amorphous SiO2 with a methylated surface, used as a model of SiOCH, having 2.8 Si-CH3 and 1.4 OH per square nanometer, reaction OH* + BuNH2 → C4H10N* + H2O (BuNH2 = butylamine), at a gas pressure of 10 Pa, in a 1.45 nm² simulation cell
functional: transition-state theory on r2SCAN+rVV10
remark: this method missed its lab check on sticking probabilities; one patch of a glass that a learned potential made; the slab may have a lower form
Arrhenius activation energy of the reaction from the adsorbed state (250 °C): 1.46 eV
log10 of the prefactor of the reaction from the adsorbed state in s⁻¹ (250 °C): 12.5
log10 of the rate constant of the reaction from the adsorbed state in s⁻¹ (250 °C): -1.6
log10 of the reverse rate constant in s⁻¹ (250 °C): 4.7
log10 of the reaction probability per collision (250 °C): -10.4

a-HfO2 with an OH site density of 6.7 sites/nm², reaction Hf(NMe2)4 → HfC8H24N4(H)* (in which the surface's O-H bond parts, with what it took from the surface in brackets; Hf(NMe2)4 = tetrakis(dimethylamido)hafnium) at a full inhibitor layer of trichloro(propyl)silane (bound by Si(nPr)Cl3 + H* → SiC3H7Cl2* + HCl; 2.5 per nm²), at a gas pressure of 10 Pa, in a 1.19 nm² simulation cell
functional: transition-state theory on r2SCAN+rVV10
remark: not checked against measurements; one patch of a glass that a learned potential made; with estimated vibrations
Arrhenius activation energy of the reaction from the adsorbed state (250 °C): 0.50 eV
log10 of the prefactor of the reaction from the adsorbed state in s⁻¹ (250 °C): 9.5
log10 of the rate constant of the reaction from the adsorbed state in s⁻¹ (250 °C): 4.7
log10 of the forward rate per site in s⁻¹, ignoring the reverse reaction (250 °C): -3.9